[Y(NH3)(OH)(H2O)6]2+ in water, spin singlet, dodecahedral coordination | ωB97M-V/SMD//B3LYP-D4 with no outer waters | Wiberg bond index (WBI) for Y–N(ammonia) 0.32 | Wiberg bond index (WBI) between Y and the hydroxo ligand 0.69 | lowest Wiberg index between yttrium and an aqua ligand 0.26 | WBI_max(Y–OH₂) 0.30